Calculated properties

| compound | space group | case | theory | result |
|---|---|---|---|---|
| MnZn2 | Fd-3m | - | r²SCAN | volume 14.4 Å^3/atom |
| Cs2MnCrS4 | C2 | - | r²SCAN | volumetric mass density 3.35 g cm⁻³; decomposition energy (negative if stable) 18 meV per atom; cohesive energy 3.70 eV atom⁻¹ |
| LuY3AgAu3 | R-3m | ISPIN = 1 | r²SCAN | bulk modulus B_0 92 GPa |
| Na2In3Pb | R-3m | - | r²SCAN | theoretical bandgap energy 0.00 eV |